HSEsol run on trigonal ScGa3O6 (P-3m1) finished: calculated band gap = 3.69 eV